Q: What does r2SCAN+rVV10 give for a single Pt adatom at a B step (with a triangular microfacet) of Rh(111) (remark: this method missed its lab check on barriers; the slab's magnetism may be an artefact)?
A: The activation energy for adatom hopping on the upper terrace is 0.218 eV, the hopping activation energy along the base of the step is 0.802 eV, the interlayer hopping barrier E_a, upper step edge → lower terrace is 0.528 eV, the step-edge (Ehrlich–Schwoebel) barrier for interlayer hopping, descent saddle minus terrace saddle is 0.356 eV, the E_a for step descent by exchange (initial state at the upper step edge) is 0.361 eV and the step-edge (Ehrlich–Schwoebel) barrier for interlayer exchange, descent saddle minus terrace saddle is 0.189 eV.